First-principles data

Formula, System, Method, Remark, Result
second transition state in the aqueous cleavage of the Si-N bond of Si(NHSiH3)2F-NHSiH3 (a cluster model of silicon nitride) by F⁻ with NH4⁺, "3 further explicit waters, etchant at 1 mol/L, its parts already together, associative path; at this point: H transfer", B3LYP-D4/C-PCM, -, Si-N bond distance (bond to the leaving group) 1.822 angstrom; magnitude of the imaginary frequency ν‡ 1012 cm⁻¹
fourth transition state in the aqueous cleavage of the Si-N bond of Si(OH)2F-NHSiH3 (a cluster model of silicon nitride) by OH⁻, "3 further explicit waters, etchant at 1 mol/L, associative path; at this point: Si-N breaks", B3LYP-D4/C-PCM, -, Si-N bond distance (bond to the leaving group) 2.333 angstrom; magnitude of the imaginary frequency ν‡ 168 cm⁻¹
fifth intermediate in the aqueous cleavage of the Si-N bond of Si(NH2)3-NHSiH3 (a cluster model of silicon nitride) by HF with HCl, "3 further explicit waters, etchant at 1 mol/L, its parts already together, associative path; at this point: adduct", B3LYP-D4/C-PCM, -, Si-N bond distance (bond to the leaving group) 1.970 angstrom
fourth transition state in the aqueous cleavage of the Si-N bond of Si(OH)3-NHSiH3 (a cluster model of silicon nitride) by water (helped by NH3), "3 further explicit waters, etchant at 1 mol/L, associative path; at this point: Si-N breaks", B3LYP-D4/C-PCM, -, Si-N bond distance (bond to the leaving group) 2.344 angstrom; magnitude of the imaginary frequency ν‡ 152 cm⁻¹
second intermediate in the aqueous cleavage of the Si-N bond of Si(NH2)2-NH in the ring Si(NH2)2NH(SiH2NH)2 (a cluster model of silicon nitride) by F⁻, "3 further explicit waters, etchant at 1 mol/L, associative path; at this point: adduct", B3LYP-D4/C-PCM, -, Si-N bond distance (bond to the leaving group) 1.759 angstrom; Si–F bond distance (new bond) 1.733 angstrom; entering group–reaction centre–leaving group bond angle 91 deg
the fourth intermediate in the aqueous cleavage of the Si-N bond of Si(NH2)3-NHSi(CH3)3 (a cluster model of SiCN) by acid hydrolysis with H3O⁺, "3 further explicit waters, etchant at 1 mol/L, associative path; at this point: adduct", B3LYP-D4/C-PCM, -, Si-N bond distance (bond to the leaving group) 1.853 angstrom; Si–O bond distance (new bond) 1.629 angstrom; entering group–reaction centre–leaving group bond angle 111 deg
fourth intermediate in the aqueous cleavage of the Si-N bond of Si(NH2)2F-NHSiH3 (a cluster model of silicon nitride) by HF with H3O⁺, "3 further explicit waters, etchant at 1 mol/L, its parts already together, associative path; at this point: adduct", B3LYP-D4/C-PCM, -, Si-N bond distance (bond to the leaving group) 1.948 angstrom; Si–O bond distance (new bond) 1.720 angstrom; entering group–reaction centre–leaving group bond angle 92 deg
the gas-phase reaction Hf(MeCp)2(CH3)2 + Si(NH2)4 → Hf(MeCp)2(CH3)(NH2) + Si(CH3)(NH2)3, second reactant: a molecular model of an amino group; surface modeled: silicon nitride, ωB97X-D3(BJ), -, second reactant's reacting Si–N bond length 1.72 angstrom; Mayer bond order in reactant 2 of the Si–N bond involved in the reaction 1.18; q_Hirshfeld(Si) in reactant 2 0.46 e
the second transition state in the aqueous cleavage of the Si-N bond of Si(CH3)(NH2)2-NHSiH3 (a cluster model of SiCN) by F⁻, "3 further explicit waters, etchant at 1 mol/L, associative path; at this point: H transfer", B3LYP-D4/C-PCM, -, Si-N bond distance (bond to the leaving group) 2.013 angstrom; magnitude of the imaginary frequency ν‡ 937 cm⁻¹
the reactant complex of the gas-phase reaction Si(CH3)2(N(CH3)2)2 + cyclo[NHSiH2NHSiH2] → Si(CH3)2(N(CH3)2)(cyclo[NSiH2NHSiH2]) + HN(CH3)2, singlet; second reactant: a molecular model of a silazane ring of two Si; surface modeled: silicon nitride, ωB97X-D3(BJ), -, length of the Si–N bond that is cleaved in the reaction 1.73 angstrom; bond order (Mayer) of the Si–N bond broken on going from reactants to products 1.06; length of the H–N bond that is cleaved in the reaction 1.00 angstrom; bond order (Mayer) of the H–N bond broken on going from reactants to products 0.93; r_Si–N (bond formed during the reaction) 3.32 angstrom; Mayer bond order of the Si–N bond formed in the reaction 0.04
the sixth transition state in the aqueous cleavage of the Si-N bond of Si(NH2)3-NHSiH3 (a cluster model of silicon nitride) by water (helped by H2SO4), "3 further explicit waters, etchant at 1 mol/L, its parts already together, associative path; at this point: H transfer", B3LYP-D4/C-PCM, the vibrations don't confirm a saddle, Si-N bond distance (bond to the leaving group) 1.792 angstrom
aqueous SiCl(OH)2-NHSiH3, before any attack on the bond shown by the dash, B3LYP-D4/C-PCM, -, Si-N bond distance (bond to the leaving group) 1.688 angstrom
gas-phase reaction SiCl3(CH2CH2CH3) + Si(NH2)4 → Si(NH2)3(NHSiCl2(CH2CH2CH3)) + HCl, second reactant: a molecular model of an amino group; surface modeled: silicon nitride, ωB97X-D3(BJ), -, length of the newly formed Si–N bond in the first product 1.70 angstrom; MBO of the newly formed Si–N bond in product 1 1.24; Hirshfeld atomic charge of the silicon at the reaction centre in the first product 0.40 e; length of the new hydrogen–chlorine bond in the second reaction product 1.28 angstrom; MBO(H–Cl) for the new bond in the second product 0.99
intermediate in the aqueous cleavage of the Si-N bond of Si(OH)3-NHSiH3 (a cluster model of silicon nitride) by HF with H3O⁺, "3 further explicit waters, etchant at 1 mol/L, its parts already together, associative path; at this point: adduct", B3LYP-D4/C-PCM, -, Si-N bond distance (bond to the leaving group) 1.958 angstrom; Si–F bond distance (new bond) 1.700 angstrom; entering group–reaction centre–leaving group bond angle 179 deg
fifth transition state in the aqueous cleavage of the Si-N bond of Si(NH2)F2-NH2 (a cluster model of silicon nitride) by HF with H3O⁺, "3 further explicit waters, etchant at 1 mol/L, its parts already together, associative path; at this point: Si-N breaks", B3LYP-D4/C-PCM, -, Si-N bond distance (bond to the leaving group) 3.027 angstrom; magnitude of the imaginary frequency ν‡ 140 cm⁻¹
first transition state for cleavage of the Si–N bond in the SiCN cluster model Si(OH)3-NHSi(CH3)3 by HF2⁻ in aqueous solution, "3 further explicit waters, etchant at 1 mol/L, associative path; at this point: Si-F forms", B3LYP-D4/C-PCM, -, "Si-N bond distance (bond to the leaving group) 1.817 angstrom; magnitude of the imaginary frequency ν‡ 189 cm⁻¹; r(Si–F, forming) 2.263 angstrom; attack angle relative to the bond to the leaving group 80 deg"